Computed values

PBEsol on HSE06 geometries run on 2H-AlN, Hf–Ti defect pair (Hf_Al–Ti_Al), charge 0, spin 1, about C1 symmetry, nucleus: Al with 4 N at 1.86 to 1.91 Å, 3.2 Å from the atom with the most spin (remark: the isotropic part lacks core polarization) finished: ²⁷Al Fermi contact coupling A_iso = 10.4 MHz, ²⁷Al anisotropic hyperfine constant b (A∥ = a + 2b) = 0.75 MHz